Simulation summary

Formula & System & Method & Remark & Segregation energy from substitutional solution in bulk iridium (negative when the solute is bound) [eV] \\
\hline
O at the Σ5 (001) twist grain boundary in fcc Ir & substituting for Ir 0.3 Å from the boundary plane, one solute atom per 0.74 nm² & DFT (r2SCAN) & this method missed its lab check; the solute relaxes over 1 Å off that site & -1.39 \\